| compound | space group | system | method | remark | DOS near EF (about ±0.2 eV) [states/eV per atom] |
|---|---|---|---|---|---|
| orthorhombic Ta2W2Mo(010) surface | No. 42 | 9.1 Å slab | DFT (r2SCAN) | doubtful | 0.667 |